Crystal  Method  C-Si separation at the saddle point for the dissociating bond [Å]  abs(ν_imag) at the TS, rigid slab [cm-1]  net atomic Bader charges summed over the adsorbate in the transition state [e]  ZPE difference between transition state and initial state [eV]
bond scission of adsorbed SiI₃CH₂CHCH₂ that gives CH₂CHCH₂* and SiI₃* on the Si-terminated (111) surface of CoSi₂  rev-vdW-DF2  2.48  274  -0.88  -0.04